Calculated properties

Compound	Space group	Theory	Density of states at the Fermi level [states/eV per atom]	Mean Fermi velocity [10⁵ m/s]
WC-type MoN	P-6m2	DFT (LDA)	0.525	6.528